Calculated properties

With PBE, we obtain for WMoSO3 (space group #38) (remark: doubtful: it includes the strain energy of another functional's geometry) an excess enthalpy over a mechanical mixture of Cmmm WMoO4 and Cmmm WMoS4 of 143.4 meV/atom.